- 4H-SiC, Fe_C, 4H polytype, quasi-cubic (k) C site, neutral, Fe relaxed off the site, like an interstitial beside a vacancy: GGA-PBEsol (remark: from a small supercell, whose images affect the defect strongly) distance from Fe to Si (the 4th nearest Si among the neighbors of Fe and of its starting site) 2.83 Å, stretching force constant between Fe and Si (the 4th nearest Si among the neighbors of Fe and of its starting site) -3.3 eV/Å²